DFT results

* ZrHfN2 in R-3m, on the lattice of YHfN2: PBEsol resistivity times mean free path, ρλ (along c) 9.266 10⁻¹⁶ Ω m²